GaCu2Ca2(010) surface (C2/c, no. 15), 11.1 Å thick; PBEsol; surface energy σ 0.95 J/m2
AlPu3 (P4mm, no. 99), tin incorporated on the aluminum sublattice, 1 out of 8; r2SCAN; density of states N(E) averaged over approximately EF ± 0.4 eV 1.519 states/eV per atom; spin polarisation of the electronic states near the Fermi level 1.21 %; cell spin magnetic moment 0.371 μB; highest spin moment of any atom 4.601 μB
La3Al2I2 (P-1); PBEsol; density of states N(E) averaged over approximately EF ± 0.4 eV 0.656 states/eV per atom
AlGa2Rh4Y(10-10) surface (R-3m, no. 166), 5.0 Å thick; HSE06; work function Φ 3.89 eV
Ga3B2NP4(11-20) surface (R3m, no. 160), 3.4 Å thick; WC; IP 5.62 eV
D03 Fe3Ga (Fm-3m), Ti substituting for Ga, 1 in 8; PET-OMat-S (machine-learned potential); ΔE_sub -0.30 eV
Ag2BaGeSe2S2 (Fmm2, no. 42); SevenNet-l3i5 (machine-learned potential); maximum zone-centre phonon frequency ω_max of the modelled cell 343.1 cm-1
tetragonal WCaO4, iron incorporated on the tungsten sublattice, doped with 12.5% iron; HSE06; lattice parameter a 5.240 Å; c-axis length 11.45 Å; average distance from the impurity site to the 4 nearest atoms 1.634 Å; ΔV_atom/V_atom -0.447 %